formula, symmetry, system, functional, remark, result
Sr2Ni4InSb3, No. 115, "(112) surface, outermost layer NiSb, subsurface Sr2Ni2InSb", r2SCAN meta-GGA, -, surface formation energy 0.83 J/m²
SrAg2BiF8, No. 2, "(-122) surface, outermost layer SrAg2BiF8, subsurface SrAg2BiF8", r2SCAN meta-GGA, -, surface formation energy 0.45 J/m²
SrMo0.25Ge0.75O3, No. 221, substitutionally disordered alloy, r2SCAN+U, -, ΔE_f -2.55 eV/atom
zirconium fluoride (ZrF4), No. 14, "(001) surface, outermost layer F, subsurface F and Zr", r2SCAN meta-GGA, -, position of filled surface states above the valence band edge 0.94 eV; mean in-plane tensile surface stress 1.3 N/m
Mg2Cd3TeS4, No. 119, "(100) surface, outermost layer Mg2Cd3TeS4, subsurface Mg2Cd3TeS4, from the bulk band edges", HSE06 hybrid DFT, -, EA 3.94 eV
Ge2Te3, No. 162, "(10-11) surface, outermost layer Te, subsurface Ge", r2SCAN+rVV10, -, outward relaxation of surface Te atoms relative to the slab center 0.00 Å
LaSe3, No. 63, -, r2SCAN+rVV10, -, bulk layer spacing d 12.57 Å; distance of closest approach between atoms of different layers 4.05 Å
Al2S3, I41/amd, "Mg on Al's site, site 8e at 0 0.25 0.2", r2SCAN with HSE06 band edges, further charges may be stable, no-phonon line energy for electron trapping by the defect in charge state 0 2.03 eV; Franck–Condon relaxation energy on electron trapping by the 0 charge state 0.74 eV; mean phonon energy E_ph for capture of an electron by the 0 charge state 40 meV; lower limit of the Huang-Rhys parameter for electron capture at q = 0 18.4; classical electron capture barrier for charge state 0 0.57 eV; PL peak position for radiative electron capture by the 0 charge state 1.29 eV
Ge7Si25, No. 1, "Ge-site Ga, site 1a at 1.0 0.99 0.25", DD-RSH-CAM, -, charge-state transition level (0/-1) referenced to the VBM 0.03 eV; charge-state transition level (0/-1) under the CBM 0.97 eV
Ca5MnO6, No. 12, "(101) surface, outermost layer Ca5MnO6, subsurface Ca5MnO6", r2SCAN+U, -, position of filled surface states above the valence band edge 0.31 eV; energy separation of unfilled surface states below the conduction-band bottom 0.74 eV; mean in-plane tensile surface stress 2.2 N/m
dolomite-type CaSn(BO3)2, -, "(01-12) surface, outermost layer half a plane of O, subsurface B, O, half a plane of O and CaSn", r2SCAN meta-GGA, -, theoretical surface gap 4.20 eV
KBi4F13, No. 82, K-on-Bi antisite, r2SCAN with HSE06 band edges, further charges may be stable, FWHM at 300 K of the luminescence from electron capture by a centre of charge -1 0.98 eV
Ba2TiSnO6, No. 225, O-site N, HSE06 hybrid DFT, -, charge-state transition level (+1/0) referenced to the VBM 1.31 eV; charge-state transition level (+1/0) under the CBM 3.18 eV; charge-state transition level (0/-1) referenced to the VBM 1.71 eV; charge-state transition level (0/-1) under the CBM 2.77 eV
Sr2Bi2Ti2OF2, I4/mmm, -, r2SCAN meta-GGA, -, ΔE_f -2.36 eV/atom
ordered Sc0.125Al0.875N, No. 8, Sc-site Cr, HSE06 hybrid DFT, -, "ZPL (h⁺ capture at q = 0) 2.84 eV; E_rel (h⁺ capture at q = 0) 0.84 eV; average phonon energy for hole capture in charge state 0 84 meV; lower limit on the Huang–Rhys factor for hole capture by a center of charge 0 10.0; classical activation barrier to radiationless hole capture at a centre of charge 0 1.17 eV; free-to-bound emission peak (radiative hole capture, initial q = 0) 1.99 eV"
BaV3O8, No. 2, "(102) surface, outermost layer half a plane of O, subsurface O, from the bulk band edges", HSE06 hybrid DFT, -, ionization energy 7.78 eV